Simulation summary

- trigonal InGaS2 (P-3m1), isolated sheet, 1 monolayer: PET-OMat-S+D3(BJ) (machine-learned potential) cleavage energy 0.29 J/m2
- orthorhombic WMoTe4 (Pmn21), isolated sheet, number of layers: 4: PBE+D3(BJ) cleavage energy 0.60 J/m2
- BN (P-6m2), sheet, 1 layer: rVV10 cleavage energy 0.39 J/m2
- monoclinic Hf3ZrSe8 (C2/m), isolated sheet, 1 monolayer: rev-vdW-DF2 cleavage energy 0.32 J/m2
- 2H ε-GaSe, isolated sheet, 1 monolayer: PET-OMat-S+D3(BJ) (machine-learned potential) cleavage energy 0.30 J/m2
- rhombohedral GaS (R3m), isolated sheet, number of layers: 4: PBE+D3(BJ) cleavage energy 0.30 J/m2
- rhombohedral Hg3B2O6 (R-3c), isolated sheet, 1 monolayer: PBE+D3(BJ) cleavage energy 0.37 J/m2
- orthorhombic PbO, isolated sheet, number of layers: 4: MACE-MPA-0+D3(BJ) (machine-learned potential) cleavage energy 0.48 J/m2
- trigonal Sn3SiGeC3 (P3m1), isolated sheet, number of layers: 2: revPBE (remark: doubtful: it includes the strain energy of another functional's geometry) cleavage energy 0.04 J/m2
- matlockite-type BiOI, isolated sheet, number of layers: 2: revPBE+D3(BJ) cleavage energy 0.51 J/m2
- monoclinic WMoO4 (Cm), isolated sheet, number of layers: 3: PBE+D3(BJ) cleavage energy 0.49 J/m2
- WMoSe4 (C2/m), sheet, 2 layers: PBE+D3(BJ) cleavage energy 0.58 J/m2
- 1T-SnSe2 (P-3m1), sheet, 1 layer: DFT-LDA cleavage energy 0.22 J/m2
- monoclinic MoSeTe (C2/m), isolated sheet, 1 monolayer: rev-vdW-DF2 cleavage energy 0.35 J/m2
- rhombohedral InSe (R3m), isolated sheet, number of layers: 3: DFT-LDA cleavage energy 0.17 J/m2
- trigonal InGaSe2 (P-3m1), isolated sheet, 1 monolayer: MACE-MPA-0+D3(BJ) (machine-learned potential) cleavage energy 0.31 J/m2